orthorhombic Al<sub>4</sub>CoTi (space group Amm2), neutral antisite Al on the Co sublattice, 36-atom cell, chemical potentials of the pure elements by r2SCAN meta-GGA → defect formation energy 0.54 eV
Si3GeSn2 (space group P3m1), neutral Si-on-Sn antisite (site 4 of 4), 36-atom cell, from the pure elements by vdW-DF3-opt1 (remark: doubtful: it includes the strain energy of another functional's geometry) → defect formation energy -0.19 eV